Ca2PtAl (space group Amm2) by r2SCAN meta-GGA -> ΔH_f -0.7 eV/atom
LiCON (space group Pca21) by r2SCAN meta-GGA -> density ρ 2.97 g cm⁻³, decomposition energy (negative if stable) 208 meV/atom, crystal binding energy relative to isolated atoms 5.17 eV/atom
LuAcCl6 (space group P312) by r2SCAN+rVV10 -> density ρ 3.81 g cm⁻³, decomposition energy (negative if stable) 124 meV/atom, crystal binding energy relative to isolated atoms 4.70 eV/atom
HfCuSiAs (space group P4/nmm) by r2SCAN meta-GGA -> density ρ 9.03 g cm⁻³, decomposition energy (negative if stable) 11 meV/atom, crystal binding energy relative to isolated atoms 5.04 eV/atom, D(E_F) 0.149 per eV per atom
NaMnCrO4 (space group P2_1/m) by r2SCAN+rVV10 -> shear modulus 50 GPa, elastic modulus (E) 127 GPa
EuMg(CO3)2 (space group R-3) by r2SCAN meta-GGA -> ΔH_f -2.3 eV/atom
MnBO3 (space group R-3), double counting: following, kelvin: 600 by PBEsol+DMFT at 600 K -> smaller of the magnetic-ion shares of the valence and conduction band edge states in DMFT, taken as 0 when no gap exists or a wide band sets it 32 %
Ni2F5 (space group C2/c) by a test of r2SCAN+U's magnetic order (no splitting calculated) -> mean altermagnetic spin-splitting energy calculated with the HSE06 hybrid functional 0.000 eV